Simulation summary

We ran r2SCAN+SOC on the (11-20) surface of BaSbAs (space group P3m1) (12.0 Å film) and found that its work function Φ is 3.2 eV.

When the (010) surface of Ca2AgGaN (space group P21/m) (7.2 Å film) is calculated with BEEF-vdW, the work function Φ is 3.1 eV.

When the (11-20) surface of Zr2O (space group P-3m1) (6.5 Å film) is calculated with r2SCAN+rVV10, the work function Φ is 3.0 eV.

We ran r2SCAN+rVV10+SOC on the (010) surface plane of orthorhombic Ta3Al (space group Cmcm, #63) (9.5 Å slab) and found that its work function Φ is 4.6 eV.

When the (110) surface plane of monoclinic V3PtN (space group C2/m, #12) (10.6 Å slab) is calculated with r2SCAN+SOC, the work function Φ is 3.8 eV.

When the (100) surface plane of tetragonal CaRu2As2 (space group I4/mmm, #139) (8.3 Å slab) is calculated with HSE06, the work function Φ is 4.2 eV.

We ran HSE06 on the (100) surface plane of tetragonal Rh3In (space group I4/mmm, #139) (7.9 Å slab) and found that its work function Φ is 4.8 eV.

We ran vdW-DF2 on the (010) surface of NbCoAs (space group Pnma) (7.4 Å film) and found that its work function Φ is 4.6 eV.

When the (001) surface of LaIrGe (space group P213) (12.9 Å film) is calculated with r2SCAN+D3(BJ)-ATM, the work function Φ is 3.4 eV.

When a (001) thin film of ZrTa8Nb2 (~7 Å thick, indexed on the ordered crystal's axes, outermost Ta replaced by Hf) is calculated with PBEsol, the work function Φ is 3.7 eV.

When a (110) thin film of Ru2Co2NiSi10 (~9 Å thick, indexed on the ordered crystal's axes, outermost Co replaced by W) is calculated with PBEsol, the work function Φ is 4.3 eV.

When the (100) surface plane of orthorhombic YMn4Si2 (space group Cmmm, #65) (9.6 Å slab) is calculated with optB88-vdW, the work function Φ is 4.3 eV.

When the (010) surface plane of monoclinic ZrTi4Ir (space group C2/m, #12) (6.7 Å slab) is calculated with SG4, the work function Φ is 4.2 eV.

We ran GAM on the (010) surface of Ag6ZnGa5 (space group C2/m) (4.4 Å film) and found that its work function Φ is 4.3 eV.

We ran r2SCAN+rVV10 on the (100) surface plane of orthorhombic ZrCoSi (space group Pnma, #62) (6.4 Å slab) and found that its work function Φ is 4.7 eV.

When the (10-10) surface of Au (space group Fm-3m) (11.1 Å film) is calculated with r²SCAN (remark: doubtful), the work function Φ is 5.1 eV. In the lab, Au (Fm-3m) shows a work function of 5 eV.